Calculated properties

Y-Fe-Cd compound Y3Fe2Cd (P4/mmm), with the lattice vectors of Y3Fe2Zn
functional: GGA-PBEsol
density of states within about 0.2 eV of the Fermi energy: 1.289 states/eV per atom
spin polarisation of the electronic states near the Fermi level: -58.09 %
largest local magnetic moment (spin contribution): 1.601 μB

HfTi2B6 (P6/mmm), on the lattice of HfZr2B6
functional: HSE12
density of states within about 0.2 eV of the Fermi energy: 0.109 states/eV per atom

Cu2PSe4 (I-42m)
functional: LDA
density of states within about 0.2 eV of the Fermi energy: 0.830 states/eV per atom

SrMgZn2Ge2 (strontium magnesium zinc germanide) (P-3m1), (0001) in-plane biaxial strain of -0.8%
functional: GGA-PBEsol
density of states within about 0.2 eV of the Fermi energy: 0.192 states/eV per atom
total energy per atom referenced to zero strain: 1.160 meV/atom
direction-averaged in-plane stress σip (positive for tension): -1.257 GPa

Si4GeC3 (P-43m)
functional: r²SCAN+D3(BJ)
density of states within about 0.2 eV of the Fermi energy: 0.123 states/eV per atom

Zn5Ge (C2/m), on the lattice of Pd5Ge
functional: GGA-PBEsol
density of states within about 0.2 eV of the Fermi energy: 0.315 states/eV per atom

Li-Cu compound Li5Cu (P4/mmm)
functional: GGA-PBEsol
density of states within about 0.2 eV of the Fermi energy: 0.433 states/eV per atom

Ru-Al compound Ru2Al3 (I4/mmm), +1% strain applied along the [100] axis
functional: r²SCAN
density of states within about 0.2 eV of the Fermi energy: 0.243 states/eV per atom
total energy per atom referenced to zero strain: 1.115 meV/atom
uniaxial stress (+ tensile, − compressive): 2.689 GPa